Computed values

Mn2Au10AlIn (space group I4/mmm, #139) by DFT (PBEsol) (remark: doubtful) -> mean distance to the closest neighbouring atom 2.738 Å, lattice constant a 5.718 Å
BaPd6Sb4 (space group P-6m2, #187) by OFR2 -> DOS within ~0.4 eV of E_F 0.497 states/eV per atom
IrCoGe4 (space group P4/mmm) by r2SCAN meta-GGA -> lattice constant a 4.037 Å, unit cell dimension c 5.866 Å, theoretical density 9.409 g/cm³, mean distance to the closest neighbouring atom 2.455 Å, min. internuclear distance 2.435 Å
Zr2O (space group Pnnm), (010) surface, 8.5 Å film by r2SCAN meta-GGA -> γ_surf 2.5 J/m2
HfTa2Ge2 (space group P4/mbm) by r²SCAN+SOC (remark: doubtful: it includes the strain energy of another functional's geometry) -> E_form -0.5 eV/atom
magnesium orthotitanate (space group Pbam, #55), substitutional bismuth impurity at the titanium site (Bi_Ti), 1 out of 4 by AM05 (remark: doubtful) -> M_tot per cell 0.471 Bohr magnetons, largest on-site spin moment 0.085 Bohr magnetons
Ti2VGe2 (space group P4/mbm), (100) surface, 9.8 Å film by r²SCAN+D3(BJ)-ATM (remark: doubtful: it includes the strain energy of another functional's geometry) -> γ_surf 2.4 J/m2
MnFe3Co3 (space group Fmm2, #42) by r2SCAN meta-GGA -> DOS within ~0.4 eV of E_F 0.568 states/eV per atom, spin polarization P close to the Fermi level -43.59 %, largest on-site spin moment 3.319 Bohr magnetons
Au7Cd2Ga2 (space group C2/m, #12) by DFT (PBEsol) -> compression modulus 106 GPa
Rh6Al6SiGe2 (space group R-3, #148) by MS0 -> calculated electronic band gap 0.0 eV
A15 V3Pd (space group Pm-3n), Rh substituting for Pd, 1 in 8 by HSE06 hybrid DFT -> DOS within ~0.4 eV of E_F 0.866 states/eV per atom
Hf3Cu (space group P4/mmm), Ni substituting for Cu, 1 in 8 by HSE12s -> DOS within ~0.4 eV of E_F 0.770 states/eV per atom